Simulation summary

| crystal | system | functional | remark | TS energy vs. gas-phase reactant [eV] |
|---|---|---|---|---|
| surface reaction N2H4(ads) → 2 NH2(ads) on Mo(321) with (CH3)3CN preadsorbed at a coverage of 3.0 nm⁻² | 1.67 nm² of surface per periodic cell | RPBE//rev-vdW-DF2 | the layer has a lower arrangement that the search missed; the layer rearranges into a higher form than its reference, and a lower one may exist; the search may have missed a lower arrangement of the layer; any barrier to entering the layer is left out | -0.09 |
| reaction Ir(C2H4)2(acac)* → Ir(CH3C(O)CC(CH3)O)(C2H4)2* + H* on Ir(211) precovered with 6.6 CH3 per nm² | 1.82 nm² cell, acac: acetylacetonate | RPBE//rev-vdW-DF2 | the barrier may be far too high, as the path may not begin at the reactant's lowest pose; DFT didn't follow the whole path | 4.56 |